formula	symmetry	case	method	remark	apparent carrier density from the size of the mean Hall coefficient at 295 K [×10²² cm⁻³]	Hall mobility at 295 K per nm of mean free path [cm²/(V s)]
Sc3Rh5B2	P4/mbm	r2SCAN structure	PBEsol + Boltzmann transport with a constant mean free path	the same calculation in r2SCAN missed its lab check; so anisotropic that a polycrystal's value can lie far from the mean	0.643	5.71
La3 Sn4	Cmcm	r2SCAN-relaxed structure, a < b < c	PBEsol + Boltzmann transport with a constant mean free path	the same calculation in r2SCAN missed its lab check	0.651	2.60
Cu2ScAl	Fm-3m	r2SCAN structure	LAK + Boltzmann transport with a constant mean free path	the same calculation in r2SCAN missed its lab check	2.18	2.22
Cu1 Hf5 Pb3	P63/mcm	cell and coordinates from the r²SCAN meta-GGA	r2SCAN + Boltzmann transport with a constant mean free path	this method missed its lab check; may not be converged; the bands' parts of the mean Hall coefficient nearly cancel, so unequal scattering could change even its sign; so anisotropic that a polycrystal's value can lie far from the mean	12.3	0.263
Ag2 Lu1	I4/mmm	cell and coordinates from the r²SCAN meta-GGA	PBEsol + Boltzmann transport with a constant mean free path	the same calculation in r2SCAN missed its lab check	4.79	0.823
BaMg2Sn2	P4/nmm	r2SCAN structure	HSE06 + Boltzmann transport with a constant mean free path	the same calculation in r2SCAN missed its lab check; may not be converged; so anisotropic that a polycrystal's value can lie far from the mean	1.21	1.03
Ag4 Lu1	I4/m	cell and coordinates from the r²SCAN meta-GGA	HSE06 + Boltzmann transport with a constant mean free path	the same calculation in r2SCAN missed its lab check	2.96	1.35
Heusler Cu2TiIn	Fm-3m	cell and coordinates from the r²SCAN meta-GGA	LAK + Boltzmann transport with a constant mean free path	the same calculation in r2SCAN missed its lab check	2.83	1.78
B2 RuGa	-	cell and coordinates from the r²SCAN meta-GGA	r2SCAN + SOC + Boltzmann transport with a constant mean free path	the same calculation in r2SCAN missed its lab check	4.33	2.43
Au2 Sn2 Sr1	P4/nmm	cell and coordinates from the r²SCAN meta-GGA	r2SCAN + Boltzmann transport with a constant mean free path	this method missed its lab check	2.23	1.78
P1 Sn3 Zr5	P63/mcm	cell and coordinates from the r²SCAN meta-GGA	LAK + Boltzmann transport with a constant mean free path	the same calculation in r2SCAN missed its lab check	1.06	2.37
Ca1 Pd1 Sn1	Pnma	relaxed using the r2SCAN functional, b the shortest axis and c the longest	LAK + Boltzmann transport with a constant mean free path	the same calculation in r2SCAN missed its lab check	3.05	1.02
YRh3Si2	P6/mmm	r2SCAN structure	r2SCAN + Boltzmann transport with a constant mean free path	this method missed its lab check; so anisotropic that a polycrystal's value can lie far from the mean	1.73	2.15
Ba2N	R-3m	r2SCAN structure	r2SCAN + Boltzmann transport with a constant mean free path	this method missed its lab check; without dispersion, so weakly bound layers or chains may lie too far apart; so anisotropic that a polycrystal's value can lie far from the mean	0.490	3.26
Ca1 Ni2 P2	I4/mmm	cell and coordinates from the r²SCAN meta-GGA	LAK + Boltzmann transport with a constant mean free path	the same calculation in r2SCAN missed its lab check	23.9	0.212
delta-TaN	Fm-3m	r2SCAN structure	LAK + Boltzmann transport with a constant mean free path	the same calculation in r2SCAN missed its lab check; the lattice has imaginary phonons at 295 K in one or more functionals	13.7	0.983